| Crystal | Case | Functional | Remark | Quadrupole coupling C_Q of ¹⁷O [MHz] |
|---|---|---|---|---|
| underdense amorphous InGaZnO4 of density 4.75 g/cm³ | O atom (bonded to 2 In and 1 Zn; 3.81 Å from the defect) at an O vacancy holding one H (charge -1; as H on metal; the missing O was bonded to 2 In and 1 Zn; nearest metals Zn at 1.8 Å, In at 2.3 Å, In at 2.3 Å, Ga at 3.2 Å and Ga at 3.7 Å) | HSE06 on r²SCAN geometries | such values missed their lab check; a learned potential made the glass; metals trap two of the electrons, and in HSE06 such forms are almost never as stable as charge +1 | 4.33 |